{"formula": "tetragonal (P42/nmc) HfO2 with Si on 6.25% of the cation sites", "case": "clamped to the polar phase's (001) plane at -3% biaxial strain, in its own lowest orientation, one quasi-random Hf30Si2O64 cell", "xc": "r2SCAN+rVV10", "remark": "the tetragonal cell is distorted, and is tetragonal only on average", "effective coordination number of silicon": 4.0, "average length of bonds to Si [Å]": 1.657, "effective coordination number of hafnium": 6.4, "average length of bonds to Hf [Å]": 2.106, "effective coordination number of oxygen": 3.0, "average length of bonds to O [Å]": 2.051}
{"formula": "antipolar orthorhombic (Pbca) ZrO2 with Si on 6.25% of the cation sites, with the dopants filling adjacent cation planes in turn, normal to the polar phase's c axis", "case": "no external stress, supercell composition Zr30Si2O64", "xc": "r2SCAN+rVV10", "effective coordination number of silicon": 4.4, "average length of bonds to Si [Å]": 1.697, "effective coordination number of zirconium": 6.7, "average length of bonds to Zr [Å]": 2.144, "effective coordination number of oxygen": 3.1, "average length of bonds to O [Å]": 2.091}